According to GGA-PBEsol, Ag_6/c-TaN(100) (clean surface, distorted cubic substrate) (lowest-lying isomer found, unreacted with the support) (remark: the same calculation in r2SCAN+rVV10 missed its lab check; a larger cell may hold a lower, longer shape; a soft, vacancy-free slab, unlike the real crystal) has an adatom detachment energy (one atom, final state an isolated adatom) of 0.93 eV.
At the r²SCAN+rVV10 level, a 3-atom Mo cluster on monolayer MoTe2 (lowest form found, unreacted with the surface) (remark: this method missed its lab check; an atom lies within the surface; includes the cost of raising sunken adatoms to the surface; rests on an intact structure that is metastable against reacting with the surface; the flat form isn't level) shows an adatom detachment energy (one atom, final state an isolated adatom) of -0.04 eV.
According to rev-vdW-DF2, Ag_4 on clean Ge(100)-p(2×2) with buckled dimers (lowest-lying isomer found, unreacted with the support) (remark: the same calculation in r2SCAN+rVV10 missed its lab check; may include a change of the surface itself; an atom lies within the surface) has an adatom detachment energy (one atom, final state an isolated adatom) of 0.55 eV.
At the GGA-PBEsol level, In_5 cluster on low-cristobalite SiO₂(101) with 4.9 single silanol groups per square nanometre (lowest-lying isomer found, unreacted with the support) (remark: the same calculation in r2SCAN+rVV10 missed its lab check; a larger cell may hold a lower, longer shape) shows an adatom detachment energy (one atom, final state an isolated adatom) of 1.51 eV.
According to r²SCAN+rVV10, an adsorbed Mo 6-mer on clean rutile-type TiO₂(110) (lowest-lying isomer found, unreacted with the support) (remark: this method missed its lab check; the program warned about an electronic state; depends on the slab's thickness) has an adatom detachment energy (one atom, final state an isolated adatom) of 1.66 eV.
According to RPBE, W3/Al(111) (lowest-lying isomer found, unreacted with the support) (remark: the same calculation in r2SCAN+rVV10 missed its lab check; includes a reaction with the surface) has an adatom detachment energy (one atom, final state an isolated adatom) of 2.39 eV.
At the r²SCAN+rVV10 level, Al3/Ru(0001) (lowest-lying isomer found, unreacted with the support) (remark: this method missed its lab check; the program warned about an electronic state) shows an adatom detachment energy (one atom, final state an isolated adatom) of 0.50 eV.
According to rev-vdW-DF2, a 3-atom W cluster on hydroxylated α-Al2O3(0001), with 15.3 bridging OH per nm² (lowest form found, unreacted with the surface) (remark: the same calculation in r2SCAN+rVV10 missed its lab check; may include a change of the surface itself; rests on an intact structure that is metastable against reacting with the surface) has an adatom detachment energy (one atom, final state an isolated adatom) of 4.93 eV.